DFT results

| compound | space group | case | functional | remark | result |
|---|---|---|---|---|---|
| hexagonal CoAl3 | No. 194 | (0001)-oriented surface, 11.2 Å slab | BEEF-vdW | - | surface formation energy 1.67 J/m^2 |
| cubic TiV4W | No. 216 | Cr incorporated on the W sublattice, substituted fraction x = 1/4 | DFT-PBEsol | - | energy of substitution 1.07 eV |
| orthorhombic HfSnS2Te2 | No. 74 | Sb incorporated on the Te sublattice, substituted fraction x = 1/8 | rev-vdW-DF2 | - | energy of substitution 1.12 eV |
| Ba2In2Bi2P | C2/m | (010) surface, 4.3 Å film | HISS | - | calculated E_gap 0.00 eV |
| triclinic W4Sn2TeS7Se4 | No. 1 | - | rev-vdW-DF2 | - | D(E) averaged from about 0.4 eV below to about 0.4 eV above E_F 0.276 states/eV per atom; ΔE_mix vs. Cm W2SnS4Se2 and Cm W2SnTe4Se2 1.487 meV atom⁻¹ |
| trigonal Ga7AlSe5S3 | No. 156 | - | HISS | - | calculated widest band gap in the vicinity of the Fermi level 2.243 eV; calculated E_gap (HOMO-LUMO) 2.243 eV |
| Mg2CdZnO4 | P3m1 | (11-20) surface, 5.0 Å film | DFT-PBEsol | - | ionization energy 5.59 eV |
| TiMo2TaSi4 | Pmm2 | neutral Si vacancy (next to 4 Mo, 6 Si, 1 Ta and 1 Ti), 32-atom cell | rSCAN | - | D(E) averaged from about 0.4 eV below to about 0.4 eV above E_F 0.515 states/eV per atom |
| Au2Zn2In | P4/mbm | neutral In vacancy, 30-atom cell | r²SCAN+D3(BJ) | - | D(E) averaged from about 0.4 eV below to about 0.4 eV above E_F 0.284 states/eV per atom |
| Ti2GaC MAX phase | No. 194 | Li incorporated on the Ga sublattice, substituted fraction x = 1/8 | DFT-r2SCAN | - | D(E) averaged from about 0.4 eV below to about 0.4 eV above E_F 0.460 states/eV per atom |
| tetragonal Ti4Co4Cu4Ga2AlIn | No. 121 | - | PET-OMat-S (machine-learned potential) | - | polycrystalline shear modulus in the Voigt-Reuss-Hill approximation 42.95 GPa; Young's modulus E in the Hill approximation 117.5 GPa; ω_max(Γ) of the simulation cell 320.9 cm-1; ΔE_mix vs. P-4m2 Ti2Co2Cu2GaAl and P-4m2 Ti2Co2Cu2GaIn -3.321 meV atom⁻¹; Poisson's ratio (Hill) 0.368; v_L (polycrystal) 5.243 km s⁻¹ |
| triclinic Hf6C3N2O | No. 2 | - | r²SCAN+SOC | - | D(E) averaged from about 0.4 eV below to about 0.4 eV above E_F 0.222 states/eV per atom |
| L12 PtNi3 | - | Si incorporated on the Pt sublattice, substituted fraction x = 1/8 | r²SCAN+rVV10 | - | D(E) averaged from about 0.4 eV below to about 0.4 eV above E_F 1.021 states/eV per atom; spin polarisation in the vicinity of the Fermi level -66.26 %; total spin moment m_s of the cell 20.29 Bohr magnetons; largest atomic spin magnetic moment 0.852 Bohr magnetons |
| beta-Ge3N4 | - | Li incorporated on the Ge sublattice, substituted fraction x = 1/18 | DD-RSH-CAM | doubtful | calculated widest band gap in the vicinity of the Fermi level 2.265 eV |
| Os2B3 | P63/mmc | Ag substituting for Os, 1 in 16 | BEEF-vdW | doubtful | energy of substitution 4.04 eV |
| tetragonal KHBr2 | No. 140 | - | DFT-PBEsol | - | E_form -1.15 eV atom⁻¹ |
| monoclinic MgCdI4 | No. 10 | atomically thin sheet, thickness 1 layer | DFT (LDA) | - | E_form -1.23 eV atom⁻¹ |
| monoclinic Co2Ag2CuRu | No. 12 | - | DFT-r2SCAN | - | average distance from Cu to its 11 nearest neighbors 2.664 Å; average distance from Ru to its 11 nearest neighbors 2.705 Å |
| cubic V3Si | - | Mo incorporated on the Si sublattice, substituted fraction x = 1/8 | rMS-RPBEl | - | D(E) averaged from about 0.4 eV below to about 0.4 eV above E_F 1.086 states/eV per atom |
| Ba2IrO4 | I4/mmm | Se substituting for O (next to 1 Ir), 1 in 20 | TM | doubtful: it includes the strain energy of another functional's geometry | energy of substitution 2.92 eV |
| tetragonal Co2NiAl | No. 119 | (100)-oriented surface, 9.1 Å slab | DFT (LDA) | - | workfunction 5.02 eV |
| WRh3 | P63/mmc | Sn substituting for W, 1 in 6 | r²SCAN+SOC | - | energy of substitution 0.00 eV |
| V3Au2 | I4/mmm | (110) surface, 8.6 Å film | DFT-r2SCAN | - | D(E) averaged from about 0.2 eV below to about 0.2 eV above E_F 0.756 states/eV per atom |
| rhombohedral LiSnS2 | No. 166 | (10-10)-oriented surface, 8.7 Å slab | r²SCAN+SOC | - | ionization energy 5.15 eV |